First-principles data

Formula & Symmetry & Theory & Result \\
\hline
Y3Rh2In & P4/mmm & DFT (r2SCAN) & elastic constant C$_{11}$ 134 GPa; elastic constant C$_{12}$ 62.0 GPa; elastic constant C$_{13}$ 75.8 GPa; elastic constant C$_{33}$ 103 GPa; elastic constant C$_{44}$ 37.7 GPa; elastic constant C$_{66}$ 34.1 GPa \\
AlSeBr7 & Pc & r²SCAN+rVV10 & elastic constant C$_{44}$ 7.1 GPa; elastic constant C$_{55}$ 3.7 GPa; elastic constant C$_{66}$ 4.0 GPa; elastic constant C$_{15}$ -0.4 GPa; elastic constant C$_{25}$ 0.9 GPa; elastic constant C$_{35}$ -0.5 GPa \\